LAK on r²SCAN geometries predicts that a Ga atom (bonded to 4 O; 2.89 Å from the defect) at an O vacancy (charge +2; the missing O was bonded to 2 Ga and 2 Zn; nearest metals Zn at 2.1 Å, Ga at 2.3 Å, Ga at 2.4 Å, Zn at 2.4 Å and Ga at 2.9 Å) in low-density amorphous InGaZnO₄ (5.53 g/cm³) (remark: such values missed their lab check; a learned potential made the glass) has a ⁷¹Ga quadrupolar coupling constant C_Q of -20.2 MHz.